DFT-r2SCAN gives Ni8Si2As (space group Immm, no. 71) a width of hyperbolic range of 0.00 eV and a mean interband ε2 from 800 to 2500 nm of 50.

DFT-r2SCAN gives C15 YFe2 a wavelength (dip in reflectance) of 440 nm and a reflectance (dip in reflectance) of 48 %.

r2SCAN shifted to the HSE06 gap predicts that Na2La(CO3)(PO4) (space group P21/m, no. 11) has a refractive index at 589 nm (along b) of 1.55, a refractive index at 589 nm (nearly perpendicular to the bc plane) of 1.60 and a refractive index at 589 nm (at 8° from c) of 1.63.

DFT-r2SCAN gives Ta2MoIr (space group Fm-3m) a mean Bader charge (Ta) of 1.17 e, a mean Bader charge (Mo) of -0.38 e and a mean Bader charge (Ir) of -1.96 e.